Calculated properties

NbWMoSi6 [Fmm2, orthorhombic], neutral boron in an interstitial position, 27-atom cell, from the pure elements by DFT-PBEsol (remark: doubtful: it includes the strain energy of another functional's geometry) => E_f 0.89 eV
L10 PdAu [P4/mmm, tetragonal] by DFT (r2SCAN) => volume 16.2 A^3/atom
(100) Mn2HgS3 surface [Imm2, orthorhombic], 8.1 Å film by PET-OMat-S (machine-learned potential) => E_surf 0.35 J m⁻²
(010) SnSi2Ge3 surface [Imm2, orthorhombic], 18.2 Å film, hydrogen-capped by PW91 => VBM depth below vacuum 4.17 eV